First-principles data

At the PBEsol level, an Ir-for-vanadium substitution in D022 VPt3 (I4/mmm) (dopant: Ir, 12.5%) shows a density of states N(E) averaged over approximately EF ± 0.4 eV of 0.924 states/eV per atom, a spin polarization near the Fermi level of 14.90 %, a total magnetic moment per cell of 3.288 μB and a maximum spin magnetic moment on a single atom of 0.856 μB.
According to MS-PBEl, Ba substituting for Cs (site 2 of 2) in Cs3As2Cl9 (P-3m1) (1 in 6) (remark: doubtful) has a computed largest gap near EF of 1.201 eV.
At the TASK level, the Ag3BrI2(010) surface (Imm2) (slab thickness = 13.5 Å) shows a conduction band minimum below the vacuum level of 3.48 eV.
At the LDA level, a neutral Cl vacancy (2-fold site) in a sheet of LiZnCl3 (calculated in a cell of 40 atoms) shows an ionization potential (IP) of 6.01 eV.
According to DD-PBE0, a neutral Ag vacancy in Rb5AgO2Te (P4/mmm) (calculated in a cell of 36 atoms) (remark: doubtful: the run may have ended in a false, metastable or unconverged electronic or spin state) has a computed largest gap near EF of 3.450 eV, a computed energy separation between the highest filled and lowest empty states of 3.450 eV and a maximum spin magnetic moment on a single atom of 0.395 μB.
At the PBEsol level, the (010) surface of Sr2ScSbO6 (P21/c) (11.4 Å film) shows an ionization potential (IP) of 6.08 eV.
According to HSE06, a Cu-for-Ga substitution (site 1 of 2) in hexagonal Ga2S3 (P6_1) (sublattice concentration 1/12) has a computed largest gap near EF of 2.195 eV and a computed energy separation between the highest filled and lowest empty states of 2.195 eV. In the lab, undoped Ga2S3 (α) shows an optical gap of 3.42 eV (77 K).
According to PET-MAD-S 1.6 (machine-learned potential), SrYLuF8 (C2) has a G_Hill of 33.85 GPa, a polycrystalline Young's modulus (Hill) of 90.47 GPa, an ω_max(Γ) of the simulation cell of 457.2 cm^-1, a mixing energy relative to SrY2F8 and SrLu2F8 in the C2/m structure of 1.336 meV per atom, a Hill-averaged Poisson ratio of 0.337 and a speed of sound (longitudinal, polycrystalline) of 4.833 km/s.
At the PET-OMAD-S (machine-learned potential) level, a neutral Ga-on-In antisite (site 2 of 3) in In3GaAl2P6 (Pm) (24-atom supercell, referenced to the pure elements) shows an E_f of -0.37 eV.
At the HSE06 level, MnAsS4 (C2/m) shows a magnetic moment of 0.38 Bohr magnetons per atom.
At the r2SCAN level, a Bi-for-Sn substitution in Sc4RuRh2Sn (R-3m) (sublattice concentration 1/4) shows a density of states N(E) averaged over approximately EF ± 0.4 eV of 0.459 states/eV per atom.
According to BEEF-vdW, the ScZr2Co(100) surface (Pnma) (slab thickness = 15.4 Å) has a density of states N(E) averaged over approximately EF ± 0.2 eV of 1.280 states/eV per atom.
At the HSE12 level, the (110) surface of RuPtNi3Al5 (P4mm) (6.3 Å film) shows an E_vac − EF of 4.86 eV.
According to LDA, a (110) film of HfPd2Sn (approximately 9 Å thick) has an E_vac − EF of 4.48 eV.
According to PBEsol, the BaAgBi(100) surface (P4/nmm) (slab thickness = 12.4 Å) has a surface energy per unit area of 0.59 J m⁻².
At the HISS level, a (110) film of MgF2 (about 10 Å thick, with Br for the outermost F) shows a computed energy gap of 2.95 eV.
According to PBEsol, an Ir-for-Ru substitution (site 2 of 3) in La2Ru3CoGa4 (C222) (sublattice concentration 1/9) (remark: doubtful: the average over energy may be far from the value at the Fermi level itself, and can even change the other way) has a density of states N(E) averaged over approximately EF ± 0.4 eV of 0.655 states/eV per atom.
At the r2SCAN level, the HfTiMoCo(110) surface (F-43m) (slab thickness = 8.8 Å) shows a computed energy gap of 0.00 eV.
According to HISS, Ti4CuNiAl6 (P-3m1) has a density of states N(E) averaged over approximately EF ± 0.4 eV of 0.335 states/eV per atom, a spin polarization near the Fermi level of -29.39 % and a maximum spin magnetic moment on a single atom of 1.107 μB.
According to HSEsol, the Pd(0001) surface (R-3m) (slab thickness = 13.6 Å) (remark: doubtful: it includes the strain energy of another functional's geometry) has a surface energy per unit area of 1.47 J m⁻². Measurements on Pd (fcc, Fm-3m) find a mean surface energy of 2.1 J/m².
According to r2SCAN, the Ru5Ir6Co(001) surface (Immm) (slab thickness = 17.0 Å) has a surface energy per unit area of 3.27 J m⁻².
According to MACE-MPA-0 (machine-learned potential), the IrRhZnSn(110) surface (F-43m) (slab thickness = 8.8 Å) has a surface energy per unit area of 1.15 J m⁻².
According to PBEsol, a Na-for-Sr substitution in BaSr2Pd (Cmcm) (sublattice concentration 1/12) has a substitutional energy of 0.34 eV.
At the r2SCAN level, Mg4Zn4SeTe7 (Pmm2) shows a formation energy per atom of -0.83 eV per atom.